r²SCAN predicts that calcium cobalt aluminum silicide (Ca₃Co₂Al₄Si₇) [P-3m1, No. 164] has a volume of 18 Å^3/atom.

VASP (PBEsol with hybrid band edges) predicts that ZnTe, doped with 10^16.9 cm⁻³ As, grown at 600 °C with anion share 0.5 (remark: an upper limit) has a log10 of the compensating charge concentration in cm⁻³ of 12.

r²SCAN+rVV10 predicts that F₅H₄K [P4/nbm, No. 125] has a volume of 12 Å^3/atom.

HSE gives potassium rhodium fluoride (K₃RhF₆) [P2₁/c, No. 14] a calculated E_g^dir of 4.71 eV.

r²SCAN predicts that protactinium uranium arsenide (PaUAs₄) [Pmma, No. 51] has a net spin moment of 0.0 μB per atom.

VASP (PBE) predicts that solute Bi in host Ir (T = 400 °C, −0.5 GPa applied) (remark: positive pressure is hydrostatic tension) has an impurity–vacancy exchange barrier of 0.454 eV, a solute-induced relaxation volume of 8.74 Å³, a jump attempt frequency of 1.94 THz and a log10 of the solute diffusion coefficient in cm²/s of -22.83.

Our DFT code (r²SCAN) gives diamond (C), doped with 10^20.03 cm⁻³ B, grown at 1700 °C a log10 of the free hole concentration p in cm⁻³ of 19.64, a log₁₀ of the solubility C_sol in cm⁻³ of 20.28 and a dopant supersaturation of -0.231 eV.

r²SCAN+U, scaled to measurement gives cubic perovskite CsCaF3 [Pm-3m] a Mn²⁺ luminescence energy from r2SCAN+U of 2.23 eV.

r²SCAN+rVV10 gives CsSnCl3 [Pnma] a net spin moment of 0.0 μB per atom.

r²SCAN predicts that lanthanum cobalt germanide (La₂CoGe) [Pmmn, No. 59] has a density ρ of 6.47 g cm⁻³, a decomposition energy (negative if stable) of 145 meV per atom, a cohesive energy (E_coh) of 4.56 eV/atom and a N(E_F) of 0.63 per eV per atom.

PET-MAD (on structures that it relaxed, not DFT) gives the (100) surface of scandium nickel ruthenium phosphide (ScNi₃Ru₃P₄) [Pm, No. 6] an energy barrier for dissociating gaseous CO on the surface from a machine learning force field (MLFF), with structures optimised by the same model of 1.35 eV and a dissociation barrier of adsorbed CO (MLIP, on MLIP-relaxed structures) of 3.33 eV.

r²SCAN gives Pt2ZnAl [Fm-3m] a formation energy per atom of -0.8 eV/atom.

r²SCAN gives the (101) surface of Pt5AuSn2 [I4mm] a surface energy of 1.1 J m⁻².

r²SCAN+rVV10 predicts that the K-La-Pt compound KLaPt₄ [P6₃mc, No. 186] has a formation energy per atom of -0.7 eV/atom.

PBEsol, with faces that a learned potential relaxed and DFT didn't gives B₂Rh₅SbY₂ [P4/mbm, No. 127] an E_form of a 5 nm particle from MLFF-relaxed slabs not re-relaxed in DFT of -0.600 eV/atom.

HSE predicts that ordered KCd₀.₅Zn₀.₅P [P-6m2, No. 187] has a calculated E_g^dir of 0.96 eV.